Calculated properties

ωB97M-V/SMD//B3LYP-D4 run on wet-etch cleavage of the Si-C bond of SiF₃-CH₂NH₂ by OH⁻ in water (cluster stand-in for an as-deposited or plasma-exposed low-k film), associative attack at 1 molar etchant, with 3 more water molecules included explicitly (remark: this method missed its lab check) finished: Gibbs free energy of the product complex relative to the separated reactants at 25 °C = -173.4 kJ mol⁻¹
PBE0-D3(BJ)/SMD//B3LYP-D4 run on cleavage of the Si–Si bond in the Si cluster model Si(SiH₃)₂(OH)-SiH₃ by aqueous OH⁻, associative attack at 1 molar etchant, with 2 more water molecules included explicitly (remark: this method missed its lab check) finished: Gibbs free energy of the product complex relative to the separated reactants at 25 °C = -83.4 kJ mol⁻¹
r2SCAN-D4/SMD//B3LYP-D4 run on breaking of the Mo-O bond in a cluster model of MoO₃, MoO₂(OH)-OMoO₂OH, on reaction with HF₂⁻ in the aqueous phase, 1 further explicit water, 1 mol/L etchant, metal-first pathway (the new group binds the metal first) (remark: this method missed its lab check; includes the metal's uptake of water; the metal may hold too few waters; with so few waters the separated reactants lie too high, so the etchant seems too reactive; forms with a further bridge, which can be much lower, were left out) finished: Gibbs free energy of the product complex relative to the separated reactants at 25 °C = -50.2 kJ mol⁻¹
ωB97M-V/C-PCM//B3LYP-D4 run on Si–Ge bond cleavage in Si(OH)₂F-GeH₃ (a cluster model of SiGe) by F⁻ in aqueous solution, associative attack at 1 molar etchant, with 3 more water molecules included explicitly (remark: this method missed its lab check) finished: Gibbs free energy of the product complex relative to the separated reactants at 25 °C = -100.3 kJ mol⁻¹
ωB97M-V/SMD//B3LYP-D4 run on reaction of Si(SiH₃)₃-SiH₃ with H₂O₂/HF in water (Si-Si bond oxidation, silicon cluster model), 3 extra waters included explicitly, relative to the preassociated etchant at 1 M, multistep oxidation path (remark: this method missed its lab check) finished: Gibbs free energy of the product complex relative to the separated reactants at 25 °C = -443.7 kJ mol⁻¹
ωB97M-V/SMD//B3LYP-D4 run on the aqueous cleavage of the Al-O bond of Al(OH)F(H2O)-OAl(OH)2(H2O) (a cluster model of Al2O3) by H2O2 (keeping its O-O bond), 3 further explicit waters, etchant at 1 mol/L, a path on which the metal first binds the new group (remark: this method missed its lab check; includes the metal's uptake of water; the metal may hold too few waters; forms with a further bridge, which can be much lower, were left out) finished: Gibbs free energy of the product complex relative to the separated reactants at 25 °C = -1.0 kJ mol⁻¹
r2SCAN-D4/SMD//B3LYP-D4 run on H₃PO₄-induced splitting of Si(OH)₃-OSiH₃ (SiO₂ model cluster) at its Si–O bond with H₃O⁺ as co-reactant under aqueous conditions, associative mechanism, 3 additional explicit waters, preformed etchant complex at 1 mol/L (remark: this method missed its lab check) finished: Gibbs free energy of the product complex relative to the separated reactants at 25 °C = 32.6 kJ mol⁻¹
LC-ωPBE-D3(BJ)/SMD//B3LYP-D4 run on cleavage of the Si–N bond of the silicon nitride cluster model SiF₃-NHSi(NH₂)₃ by H₃PO₄ in aqueous solution, associative attack at 1 molar etchant, with 3 more water molecules included explicitly (remark: this method missed its lab check) finished: Gibbs free energy of the product complex relative to the separated reactants at 25 °C = -63.7 kJ mol⁻¹
r2SCAN-D4/SMD//B3LYP-D4 run on aqueous cleavage of the Si-Sb bond of SiF3-SbH2 (a cluster model of antimony-doped silicon) by water, associative route in pure H₂O, 3 explicit waters in addition to the reactants (remark: this method missed its lab check) finished: Gibbs free energy of the product complex relative to the separated reactants at 25 °C = -65.8 kJ mol⁻¹
LC-ωPBE-D3(BJ)/SMD//B3LYP-D4 run on the aqueous oxidation of the Ga-P bond of Ga(OH)2(H2O)-PH2 (a cluster model of GaP) by H2O2, no further explicit waters, etchant at 1 mol/L, multistep oxidation (remark: this method missed its lab check; includes the metal's uptake of water; the metal may hold too few waters) finished: Gibbs free energy of the product complex relative to the separated reactants at 25 °C = -358.8 kJ mol⁻¹
ωB97M-V/SMD//B3LYP-D4 run on the aqueous cleavage of the Si-H bond of Si-H at a corner of a ten-atom cage cut from silicon and capped with H, as on a (111) face (a cluster model of silicon) by NH2O⁻, 3 further explicit waters, etchant at 1 mol/L, associative path (remark: this method missed its lab check) finished: Gibbs free energy of the product complex relative to the separated reactants at 25 °C = 0.3 kJ mol⁻¹
PBE0-D3(BJ)/SMD//B3LYP-D4 run on the aqueous cleavage of the Si-N bond of Si(SiH3)2(NH2)-NHSiH3 (a cluster model of silicon-rich nitride) by water, 3 further explicit waters, in pure water, associative path (remark: this method missed its lab check) finished: Gibbs free energy of the product complex relative to the separated reactants at 25 °C = -22.2 kJ mol⁻¹
r2SCAN-D4/SMD//B3LYP-D4 run on H₃PO₄-induced splitting of InCl₂(H₂O)-AsH₂ (InAs model cluster) at its In–As bond under aqueous conditions, 3 additional explicit H₂O, etchant at 1 mol L⁻¹, path starting with binding of the new group at the metal center (remark: this method missed its lab check; includes the metal's uptake of water; the metal may hold too few waters) finished: Gibbs free energy of the product complex relative to the separated reactants at 25 °C = 3.8 kJ mol⁻¹
ωB97M-V/C-PCM//B3LYP-D4 run on the aqueous cleavage of the Si-O bond of Si(OSiH3)2(O⁻)-OSiH3 (a cluster model of SiO2 in an alkali) by water (helped by H3PO4), 3 further explicit waters, etchant at 1 mol/L, associative path (remark: this method missed its lab check) finished: Gibbs free energy of the product complex relative to the separated reactants at 25 °C = -47.0 kJ mol⁻¹
LC-ωPBE-D3(BJ)/SMD//B3LYP-D4 run on Ge–O bond cleavage in Ge(OH)₃-OSiH₃ (a cluster model of SiGe oxide) by HF in aqueous solution, no further explicit waters, etchant at 1 mol/L, associative path (remark: this method missed its lab check) finished: Gibbs free energy of the product complex relative to the separated reactants at 25 °C = 6.3 kJ mol⁻¹
ωB97M-V/C-PCM//B3LYP-D4 run on the aqueous cleavage of the Si-Si bond of Si(OH)3-Si(OH)3 (a cluster model of silicon) by OH⁻, 3 further explicit waters, etchant at 1 mol/L, associative path (remark: this method missed its lab check) finished: Gibbs free energy of the product complex relative to the separated reactants at 25 °C = -171.7 kJ mol⁻¹